ReIr3 (P6_3/mmc) was studied in HSE06 (remark: doubtful), where its density of states within about 0.2 eV of the Fermi level equals 0.790 states/eV per atom.